Computed values

La5Ru2Ag2 (#64) by r2SCAN meta-GGA -> nearest neighbours (La–Ru) 2.81 Å, nearest neighbours (La–Ag) 3.21 Å
Ni3Sb2 (Ibam) by r2SCAN meta-GGA -> nearest neighbours (Ni–Ni) 2.47 Å, nearest neighbours (Ni–Sb) 2.50 Å
RbBaSiO3(OH) (P21) by r2SCAN meta-GGA -> nearest neighbours (H–O) 1.00 Å, nearest neighbours (Si–O) 1.62 Å, nearest neighbours (Ba–O) 2.62 Å, nearest neighbours (Rb–O) 2.78 Å
YGeF7 (#4) by r2SCAN meta-GGA -> nearest neighbours (Ge–F) 1.79 Å, nearest neighbours (Y–F) 2.15 Å
Ag5Os2Cl12 (#2) by r2SCAN+rVV10 -> nearest neighbours (Os–Os) 2.22 Å, nearest neighbours (Os–Cl) 2.28 Å, nearest neighbours (Ag–Cl) 2.46 Å
SmDyEr2N4 (#10) by r2SCAN meta-GGA -> nearest neighbours (Er–N) 2.41 Å, nearest neighbours (Dy–N) 2.46 Å, nearest neighbours (Sm–N) 2.48 Å
HfTaCN (#160) by r2SCAN meta-GGA -> nearest neighbours (Ta–C) 2.20 Å, nearest neighbours (Hf–C) 2.25 Å, nearest neighbours (Ta–N) 2.27 Å
C16H20N4O4 (P-1) by r2SCAN+rVV10 -> nearest neighbours (H–O) 0.98 Å, nearest neighbours (H–N) 1.04 Å, nearest neighbours (C–H) 1.08 Å, nearest neighbours (C–O) 1.24 Å, nearest neighbours (C–C) 1.34 Å, nearest neighbours (C–N) 1.34 Å
Na2LiPbBr5 (#36) by r2SCAN+rVV10 -> nearest neighbours (Li–Br) 2.42 Å, nearest neighbours (Na–Br) 2.89 Å, nearest neighbours (Pb–Br) 3.00 Å
NdMg2Cu9 (#194) by r2SCAN meta-GGA -> nearest neighbours (Cu–Cu) 2.45 Å, nearest neighbours (Mg–Cu) 2.85 Å, nearest neighbours (Nd–Cu) 2.89 Å
olivine LiNiPO4 by r2SCAN+U -> nearest neighbours (P–O) 1.52 Å, nearest neighbours (Ni–O) 2.04 Å, nearest neighbours (Li–O) 2.08 Å
Ni6GeSb (#123) by r2SCAN meta-GGA -> nearest neighbours (Ni–Ge) 2.49 Å, nearest neighbours (Ni–Ni) 2.49 Å, nearest neighbours (Ni–Sb) 2.56 Å
CsMnI2Cl (#123) by r2SCAN+U+rVV10 -> nearest neighbours (Mn–Cl) 2.50 Å, nearest neighbours (Mn–I) 2.94 Å, nearest neighbours (Cs–I) 3.86 Å
LaCuBN (#129) by r2SCAN meta-GGA -> nearest neighbours (B–N) 1.43 Å, nearest neighbours (Cu–B) 2.27 Å, nearest neighbours (La–N) 2.54 Å
PbVTeO6 (#163) by r2SCAN meta-GGA -> nearest neighbours (Te–O) 1.93 Å, nearest neighbours (V–O) 1.93 Å, nearest neighbours (Pb–O) 2.57 Å
MgNb2Rh3Sb3 (#9) by r2SCAN meta-GGA -> nearest neighbours (Nb–Rh) 2.57 Å, nearest neighbours (Rh–Sb) 2.63 Å, nearest neighbours (Mg–Rh) 2.75 Å
Ba9Nb2O(CN2)N8 (#2) by r2SCAN meta-GGA -> nearest neighbours (C–N) 1.23 Å, nearest neighbours (Nb–N) 1.93 Å, nearest neighbours (Ba–N) 2.61 Å, nearest neighbours (Ba–O) 2.62 Å
RbLiBeBr4 (#11) by r2SCAN+rVV10 -> nearest neighbours (Be–Br) 2.15 Å, nearest neighbours (Li–Br) 2.51 Å, nearest neighbours (Rb–Br) 3.41 Å
alumohydrocalcite (CaAl2(CO3)2(OH)4·4H2O) by r2SCAN+rVV10 -> nearest neighbours (H–O) 0.98 Å, nearest neighbours (C–O) 1.26 Å, nearest neighbours (Al–O) 1.85 Å, nearest neighbours (Ca–O) 2.36 Å
Sr2InO3Br (#129) by r2SCAN+rVV10 -> nearest neighbours (In–O) 2.07 Å, nearest neighbours (Sr–O) 2.34 Å, nearest neighbours (In–Br) 3.19 Å
Hf2FeZn (#123) by r2SCAN meta-GGA -> nearest neighbours (Hf–Fe) 2.75 Å, nearest neighbours (Hf–Zn) 2.86 Å
MoPt2 (#139) by r2SCAN meta-GGA -> nearest neighbours (Mo–Pt) 2.74 Å
Ni3OF5 (Pm) by r2SCAN+U -> nearest neighbours (Ni–O) 1.91 Å, nearest neighbours (Ni–F) 1.98 Å
Na3AgU2Te6 (#12) by r2SCAN+rVV10 -> nearest neighbours (U–Te) 3.05 Å, nearest neighbours (Ag–Te) 3.10 Å, nearest neighbours (Na–Te) 3.17 Å